Computed values

At the r2SCAN on r2SCAN+rVV10 geometries level, a Si atom (bonded to N and 3 C) of intact adsorbed SiMe3(NMe2) on amorphous HfO2 with 6.7 OH per nm² (coverage 0.84 per nm²) (remark: one small patch, and a learned potential made the glass) shows a Bader charge on Si in the ground state of 2.84 e, a Si Bader charge (core-hole state, incl. hole charge) of 2.07 e and an extra electrons in the adsorbate's Bader volumes with the core hole relative to the ground state (overestimate of charge transfer) of 0.09.
According to rev-vdW-DF2, SiH₃SiH₂(ads) → SiH₃(ads) + SiH₂(ads) on Mo(110) (remark: this method missed its lab check; the saddle is mainly another motion than the bond's breaking; further bonds break past the saddle) has an energy barrier for the surface reaction from the adsorbed initial state of 0.28 eV.
According to scalar-relativistic PBE0, an isolated neutral Sr–In atom pair (collision treated classically, repulsive wall only, lowest state found, as a function of relative translational energy) (remark: not checked against measurements) has a σ_m at 100 eV of 5.27 Å², a σ_m at 300 eV of 3.23 Å², a σ_m at 1000 eV of 1.81 Å² and a σ_m at 3000 eV of 0.952 Å².
According to one-shot HSE06 on r2SCAN+rVV10 orbitals and geometries, a free-standing (110) film of 8 cation layers cut from tetragonal (P42/nmc) Hf0.5Zr0.5O2 (indexed on a 3.6 × 3.6 × 5.2 Å cell, Hf and Zr in alternate planes, in-plane lattice relaxed, with areas as cut, bare) (remark: not checked against measurements) has a surface energy per unit area (mean of both faces) of 1.60 J/m2, a ΔE_tot w.r.t. the bulk P21/c phase of 453.3 meV per cation and an E_rel of the parent crystal (reference: bulk monoclinic P21/c) of 125.9 meV per cation.
At the PBE0-D3(BJ) level, gaseous WCl(NMe2)5 shows a dipole moment of 4.46 D, a HOMO level of -5.63 eV, a calculated E_LUMO − E_HOMO of 4.06 eV, a ZPE of 1086.9 kJ mol⁻¹, a standard entropy S° at 298 K of 691 J/(mol K) and a harmonic vibrational frequency of the most intense IR band of 994 cm^-1.
According to transition-state theory on ωB97M(2)//PBE0-D3(BJ), the gas-phase reaction BH2(NiPr2) → BH + HNiPr2 (remark: not checked against measurements; the saddle lies below the separated products; the program warned about an electronic state) has a log10(k∞/s⁻¹) at 200 °C of -37.4, a log10(k∞/s⁻¹) at 300 °C of -27.7 and a log10(k∞/s⁻¹) at 400 °C of -20.9.
According to r2SCAN+rVV10, the etch step *ZrCl + *O + HCl(g) → *ZrCl-Cl + *O-H (HCl splitting its H-Cl bond; once the site has reacted with 1 HCl) on unmodified (1̄11) face of monoclinic-phase ZrO₂ (surface area of 1.33 nm² per cell) has a ZPVE correction to ΔE_rxn (product relative to separated reactants) of 0.14 eV.
At the transition-state theory on r2SCAN+rVV10 (no better than guessing on published processes) level, the initial uptake of tricarbonyl(trimethylenemethane)ruthenium after the inhibitor butylphosphonic acid (100 Pa; a layer with a one-molecule gap in each cell wherever it stays) on Cu₂O(100) model of Cu native oxide with 5.6 bridging OH nm⁻² compared with amorphous SiO₂ with 4.1 OH nm⁻² (precursor pressure at the surface 10 Pa) (remark: this method missed its lab check on sticking probabilities; first steps on ideal surfaces, not a film's selectivity; one patch of a glass that a learned potential made; the reference surface relaxed to a lower form; the slab has a lower form; this approach missed its lab check on selectivity; uptake on SiO2 may be too high; uptake on oxidised Cu is rough) shows a base-10 logarithm of the oxidized-Cu-to-SiO₂ uptake rate ratio at 150 °C of -22.5, a base-10 logarithm of the oxidized-Cu-to-SiO₂ uptake rate ratio at 250 °C of -18.1 and a base-10 logarithm of the oxidized-Cu-to-SiO₂ uptake rate ratio at 350 °C of -15.2.
According to HSE06 on r2SCAN+rVV10 geometries, polar orthorhombic (Pca21) ZrO2 with Y on 6.25% of the cation sites and compensating vacancies on 1.56% of the O sites ((111) film at -3% biaxial strain, one quasi-random Zr30Y2O63 cell, uniform polarization reversal through the tetragonal structure) has a calculated E_g (at the transition state) of 5.13 eV.
According to HSE, SiO₂/Si(001) interface with a nearby oxygen vacancy (depth 3.1 Å in a-SiO₂ from interface 2, site with 2 Si bonds, Fermi level at the Si valence-band maximum, referenced to O₂ molecules) (remark: one site in one model; probably a metastable form; not checked against measurements) has an E^f (q = +1) of 7.84 eV.
At the LAK on r2SCAN geometries level, a Ga atom (with a share of the trapped electrons; neighbours O at 1.90, 1.91 and 1.95 Å; nearest metal In at 2.95 Å; 1.38 Å from the defect) at an O vacancy (charge 0; the missing O was bonded to 3 In and 1 Ga; nearest metals Ga at 1.4 Å, In at 1.9 Å, In at 2.2 Å, In at 2.6 Å and Ga at 3.4 Å) in amorphous InGaZnO₄ (remark: such values missed their lab check; a learned potential made the glass) shows a C_Q (e²qQ/h) of ⁷¹Ga of 15.1 MHz and a η (EFG) of 0.25.
According to HSE06 (relaxed in HSE06), the N_O defect in a-In-Ga-Zn-O with a cation ratio of In:Ga:Zn = 4:2:3 (on a host O site, original nearest neighbours Ga (1.89 Å), Ga (1.92 Å), In (2.29 Å) and In (2.30 Å)) (remark: a learned potential made the glass; not checked against measurements, and a related check on crystals missed; one site in one model) has an O-vacancy filling reaction energy vs. ½N₂ (q_empty = 0, q_filled = -1, E_F at CBM, favorable below zero) of -0.45 eV and an O-vacancy filling reaction energy vs. ½N₂ (q_empty = +2, q_filled = -1, E_F at CBM, favorable below zero) of 0.41 eV.
According to LDA on r2SCAN+rVV10 geometries, free-standing TiO₂ in the rutile structure (P42/mnm, (100) slab, thickness = 2 cation layers) (nothing adsorbed on either face) (remark: not checked against measurements; the film left that phase as it relaxed, and what it became depends on the search) has a surface excess energy per unit area relative to the parent crystal, averaged over both sides of 0.971 J/m2 and a magnitude of the vacuum-level step across the film of 0.00 eV.
According to r2SCAN+rVV10 on rescaled rev-vdW-DF2 geometries, the F_Ti defect 3.1 Å beneath the Si/Ti-terminated (210) surface of TiSi (axes b < c < a, F relaxes off the site) (remark: the same calculation in rev-vdW-DF2 missed its lab check on pure metals) has a formation energy of substitutional F on the Ti site relative to HF(g) − 1/2 H₂(g) and Ti(s) of 3.44 eV and an energy change on moving the impurity to this site from an equivalent site 5.1 Å below the surface of -0.69 eV.
At the RPBE level, TiN (Fm3̄m) (uniaxial tension along [100] superimposed on a constant hydrostatic pressure of 4 GPa, other stress components relaxed, stress and strain relative to the hydrostatic state) (remark: past the first instability in r2SCAN) shows a tensile stress (true) at 10% extension of 29.7 GPa, a tensile stress (true) at 12.5% extension of 31.3 GPa, a tensile stress (true) at 15% extension of 31.4 GPa and a tensile stress (true) at 17.5% extension of 30.7 GPa.
According to r²SCAN, an O atom (bonded to 4 In; 3.50 Å from the defect) at interstitial H (charge -1; as H on metal; nearest metals In at 1.8 Å, In at 2.0 Å, In at 2.5 Å, In at 3.3 Å and In at 3.7 Å) in amorphous In₂O₃ (remark: not checked against measurements; a learned potential made the glass; usually not the lowest form at this charge; without the cell's charged background, about 0.2 eV higher per unit of positive charge; with the core hole its sign may differ) has an initial-state ΔBE(O 1s) vs. the O mean in the defect-free film of 0.54 eV and an O 1s binding energy shift in the initial-state approximation, relative to the same atom without the defect of 0.07 eV.